Q: What does RPBE//rev-vdW-DF2 give for MoF5* dissociation to MoF4* + F* on CO/Mo(110) with 10.7 CO species/nm² (A = 1.12 nm²) (remark: any barrier to entering the layer is left out)?
A: The energy of the transition state relative to the gas-phase reactant is 0.92 eV.

Task: estimate the ωB97M-V/SMD//B3LYP-D4 result for the aqueous cleavage of the Ti-O bond of TiF3-OSi(OH)3 (a cluster model of a silicate of Ti) by H2O2 (keeping its O-O bond) (3 further explicit waters, etchant at 1 mol/L, a path on which the metal first binds the new group) (remark: this method missed its lab check; the change with temperature is unreliable; the metal has fewer neighbors than in many solids, so may react far more easily than its film; the metal may hold too few waters; ωB97M-V's barriers on metals are below measured ones; forms with a further bridge, which can be much lower, were left out).
Answer: Gibbs energy barrier at 80 °C (largest rise from the reactants or any minimum reached first) 34.4 kJ/mol and log10 of the Eyring rate per bond in s⁻¹ (80 °C, 1 mol/L of etchant) 7.8